Computed values

| formula | space group | case | theory | remark | result |
|---|---|---|---|---|---|
| Cu4Mg2TiSnS2Te6 | Cm | - | GAM | - | theoretical energy band gap 0.62 eV |
| triclinic ordered InAs0.25Sb0.75 | No. 2 | neutral In on the Sb site (In(Sb)) (site 1 of 2), supercell size: 32 atoms, reference: pure elements | HSE06 hybrid DFT | doubtful: it includes the strain energy of another functional's geometry | ΔE_f -0.06 eV |
| Ta5WMo6 | Immm | (001) surface, 13.5 Å film | DFT (PBEsol) | - | density of states within about 0.2 eV of the Fermi energy 0.780 states/eV per atom |
| cubic Fe2AlSi | No. 221 | neutral Si vacancy defect (Vac(Si)) (site 1 of 2), 32 atoms/cell | TM | - | density of states within about 0.4 eV of the Fermi energy 0.551 states/eV per atom; near-E_F spin polarization -46.03 %; net μ_spin per cell 8.122 Bohr magnetons; largest single-site spin moment (m_max) 1.098 Bohr magnetons |
| orthorhombic HfCrAl4 | No. 51 | neutral N interstitial defect (N(i)), 24 atoms/cell | r2SCAN-L | - | density of states within about 0.4 eV of the Fermi energy 0.453 states/eV per atom; near-E_F spin polarization -12.57 %; net μ_spin per cell 4.934 Bohr magnetons; largest single-site spin moment (m_max) 1.379 Bohr magnetons |
| hexagonal Nb4AlC2P | No. 187 | (11-20) slab, 4.8 Å thick film | SevenNet-0 (machine-learned potential) | - | surface energy γ 2.16 J/m^2 |
| tetragonal Cs2NaNbOF5 | No. 107 | neutral Cs vacancy defect (Vac(Cs)), 30 atoms/cell | r2SCAN+SOC | doubtful: the average over energy may be far from the value at the Fermi level itself, and can even change the other way | density of states within about 0.4 eV of the Fermi energy 0.289 states/eV per atom |
| tetragonal Sc2CoNiGa10 | No. 123 | neutral Sc on the Ga site (Sc(Ga)) (next to 2 Co, 7 Ga and 2 Sc), 28 atoms/cell | DFT-LDA | - | density of states within about 0.4 eV of the Fermi energy 0.374 states/eV per atom |